First-principles data

1. Cu₆Sn (R3̄m, #166), (101̄0) plane strained biaxially by +0.75%: AM05 D(E) averaged from about 0.2 eV below to about 0.2 eV above EF 0.296 states/eV per atom
2. In2Se5 (Cc), -2% uniaxial strain along [100]: rev-vdW-DF2 mean atomic volume 27.4 A^3/atom
3. BaHgP (P6₃/mmc, #194): DFT-LDA D(E) averaged from about 0.2 eV below to about 0.2 eV above EF 0.823 states/eV per atom, Hill-averaged shear modulus GH 23.54 GPa, VRH Young's modulus 62.81 GPa, elastic tensor component C11 87.30 GPa, elastic tensor component C12 49.12 GPa, elastic tensor component C13 53.55 GPa
4. NaTbSe₂ (R3̄m, #166), (112̄0) plane strained biaxially by -1.5%: HSE06 hybrid DFT total magnetic moment per atom 1.50 μB/atom
5. SrMg2Au2Al2 (R-3m): DFT (PBEsol) E_f -0.46 eV atom⁻¹
6. PdAgCuSe4 (Imma): PBEsol+DMFT largest lasting magnetic moment of any d shell in the paramagnetic regime 0.008 Bohr magnetons, largest unscreened (instantaneous) d-shell local moment 0.909 Bohr magnetons, m*/m_band 1.004
7. Rb₂PdPtO₄ (Amm2, #38), under biaxial strain of +2.4% in the (100) plane, other dimensions fixed: DFT (PBEsol) D(E) averaged from about 0.2 eV below to about 0.2 eV above EF 0.785 states/eV per atom, energy relative to the unstrained structure 3.695 meV per atom, half-trace of the in-plane stress tensor (compression negative) 1.312 GPa
8. GeSiO₃ (P2/c, #13): SCAN+rVV10 (remark: doubtful: the cell isn't fully relaxed) E_f -2.33 eV atom⁻¹
9. AgHgPS₂O₂ (C2, #5): SG4 electron band mass 0.33 m0
10. Y₂AuCd (Fm3̄m, #225): r2SCAN meta-GGA bulk elastic modulus 77 GPa
11. Sr2ScAuO6 (Fm-3m), at 9 GPa: DFT (PBEsol) (remark: doubtful) electron band mass 0.50 m0
12. Hf₂Zr₂C₂SeS (P6̄m2, #187), P6̄m2-type order, 32% pairs of dissimilar atoms: PET-OMat-S (machine-learned potential) mean atomic volume 15.8 A^3/atom
13. La2PdZnP2O2 (P-4m2): r2SCAN meta-GGA D(E) averaged from about 0.2 eV below to about 0.2 eV above EF 0.434 states/eV per atom
14. Hf5Ir (C2/m): DFT (PBEsol) elastic Debye temperature θD 242.6 K
15. IrCuS4 (P2/m): PBE0 calculated lowest direct band-gap energy E_dir 1.792 eV
16. SrRuTeO₆ (P312, #149), under biaxial strain of -2.25% in the (0001) plane, other dimensions fixed: r2SCAN meta-GGA maximum local spin moment 1.277 Bohr magnetons, energy relative to the unstrained structure 16.38 meV per atom, half-trace of the in-plane stress tensor (compression negative) -8.594 GPa
17. GeC (P3m1): HISS calculated lowest direct band-gap energy E_dir 4.914 eV
18. Pd₉Ni₂Au (P4/mmm, #123), at a pressure of 6 GPa: DFT (PBEsol) relative volume change -2.734 %
19. CaPb₂S₃ (P3̄m1, #164): SevenNet-0 (machine-learned potential) softest optical mode frequency at q = 0 (negative if unstable) 36.14 cm-1
20. C2F3N (P21/c), at 1.5 GPa: HSE06+D3(BJ) calculated electronic band gap 8.58 eV
21. ScFeCo (Imma, #74): GAM total magnetic moment per atom 1.06 μB/atom
22. Pd₃Hf (Pm3̄m, #221): r2SCAN meta-GGA elastic tensor component C44 108.3 GPa, Voigt-Reuss-Hill Poisson ratio ν_VRH 0.297, longitudinal sound velocity vl (polycrystalline) 4.965 km/s, polycrystalline shear wave velocity 2.666 km/s, elastic Debye temperature θD 353.6 K
23. TaAu₃ (Pmmn, #59): PET-OMat-S (machine-learned potential) bulk elastic modulus 168 GPa
24. K₂PbCd₂Te₄ (C2/m, #12): HSE06 hybrid DFT shortest Pb–neighbor distance in the first coordination shell 3.267 Å, longest center-to-vertex distance in the Pb coordination polyhedron 3.798 Å
25. PtC₂O₄ (P2₁/c, #14): rev-vdW-DF2 mean atomic volume 12.7 A^3/atom
26. double perovskite Ba₂ScNbO₆: DFT (PBEsol) E_f -3.27 eV atom⁻¹
27. VFeNi2 (P4/mmm), +1% biaxial strain in the (001) plane, other dimensions held: rev-vdW-DF2 (remark: doubtful) total magnetic moment per atom 0.22 μB/atom
28. Ga₅NPAs₃ (P1, #1), P1-type order, 45% pairs of dissimilar atoms: HSE06 hybrid DFT calculated electronic band gap 0.72 eV
29. MgP2O6 (P-31m), on the lattice of MgAs2O6: MACE-MPA-0 (machine-learned potential) elastic tensor component C44 38.61 GPa, Voigt-Reuss-Hill Poisson ratio ν_VRH 0.167, longitudinal sound velocity vl (polycrystalline) 6.766 km/s, polycrystalline shear wave velocity 4.279 km/s, elastic Debye temperature θD 639.6 K
30. Fe₃Co₂Ni₇ (C2, #5), (001) plane strained biaxially by +2%: HSE06 hybrid DFT D(E) averaged from about 0.4 eV below to about 0.4 eV above EF 0.213 states/eV per atom, spin polarization around the Fermi energy 2.80 %, maximum local spin moment 3.391 Bohr magnetons
31. Sm₂CoGe₂ (C2/m, #12): DFT (PBE) mean atomic volume 21.0 A^3/atom
32. Nb₄W₂CoNi (R3̄m, #166): optPBE-vdW D(E) averaged from about 0.2 eV below to about 0.2 eV above EF 0.890 states/eV per atom, spin polarization around the Fermi energy 17.56 %, maximum local spin moment 1.010 Bohr magnetons